1. monoclinic TaMnS₄ (#10): PBEsol+DMFT max. long-lived d moment (PM state) 3.440 Bohr magnetons, largest instantaneous d-shell magnetic moment 3.637 Bohr magnetons
2. HfNbTi2C4 (P2/m): PBEsol+DMFT max. long-lived d moment (PM state) 0.056 Bohr magnetons, largest instantaneous d-shell magnetic moment 1.638 Bohr magnetons, quasiparticle mass enhancement 1.045